Calculated properties

Calculations on N occupying the oxygen site in a-InGaZnO$_{4}$ cooled from the melt at 3 K/ps (O site with d(O–Ga) = 1.84 Å and d(O–In) = 2.06, 2.12 Å in the defect-free cell) with HISS (remark: a learned potential made the glass; not checked against measurements, and a related check on crystals missed; one site in one model) yield an energy change on filling the oxygen vacancy from ½N$_{2}$ (charge 0 before and -1 after, Fermi level at the conduction band edge, negative if favourable) of -0.70 eV and an energy change on filling the oxygen vacancy from ½N$_{2}$ (charge +2 before and -1 after, Fermi level at the conduction band edge, negative if favourable) of -1.67 eV.
With DD-PBE0, we obtain for F on O's site in amorphous In-Ga oxide (In:Ga = 1:1) (at an O site originally bonded to Ga at 1.88 Å, Ga at 1.93 Å, In at 2.17 Å) (remark: a learned potential made the glass; not checked against measurements; one site in one model; includes a lasting rearrangement of the glass) an energy change on filling the oxygen vacancy from ½F$_{2}$ (charge 0 before and +1 after, Fermi level at the conduction band edge, negative if favourable) of -4.66 eV and an energy change on filling the oxygen vacancy from ½F$_{2}$ (charge +2 before and +1 after, Fermi level at the conduction band edge, negative if favourable) of -4.72 eV.
Calculations on substitutional N on the O site in amorphous Ga-Zn-O (Ga:Zn = 1:1) (at an O site with original Ga–O bond lengths of 1.88, 1.88 and 1.97 Å) with HISS (remark: a learned potential made the glass; not checked against measurements, and a related check on crystals missed; one site in one model) yield an energy change on filling the oxygen vacancy from ½N$_{2}$ (charge 0 before and -1 after, Fermi level at the conduction band edge, negative if favourable) of -1.96 eV and an energy change on filling the oxygen vacancy from ½N$_{2}$ (charge +2 before and -1 after, Fermi level at the conduction band edge, negative if favourable) of -3.44 eV.
With hybrid DFT (HSE06), we obtain for N on O's site in amorphous In-Zn oxide (In:Zn = 5:1) (at an O site originally bonded to In at 2.06 Å, In at 2.13 Å, In at 2.24 Å) (remark: a learned potential made the glass; not checked against measurements, and a related check on crystals missed; one site in one model) an energy change on filling the oxygen vacancy from ½N$_{2}$ (charge 0 before and -1 after, Fermi level at the conduction band edge, negative if favourable) of 1.47 eV.